Calculated properties

r2SCAN meta-GGA run on Ba3Pt2Au (Cmmm) finished: real part of the dielectric constant at a wavelength of 633 nm = 12, Im(ε) at 633 nm = 15
r2SCAN meta-GGA run on Ni4PtV (F-43m, no. 216) finished: real part of the dielectric constant at a wavelength of 633 nm = -13, Im(ε) at 633 nm = 32
r²SCAN+rVV10 run on AsBaZn (C2/m, no. 12) finished: real part of the dielectric constant at a wavelength of 633 nm = 12, Im(ε) at 633 nm = 7.2
r2SCAN meta-GGA run on Mg4Pd5Cu (P4/mmm) finished: real part of the dielectric constant at a wavelength of 633 nm = -11, Im(ε) at 633 nm = 11